First-principles data

* hafnium zirconium titanium selenide (Hf$_2$ZrTiSe$_8$) [P3m1, no. 156]: HSE06+D3(BJ) calculated lowest direct bandgap 0.647 eV
* magnesium aluminum hafnium oxide (MgAl$_2$HfO$_6$) [R3, no. 146]: HSE06+BSE lowest direct exciton binding energy 0.763 eV, spectral position of the lowest-energy bright exciton 6.181 eV, RI at 589 nm (incl. excitons) 1.974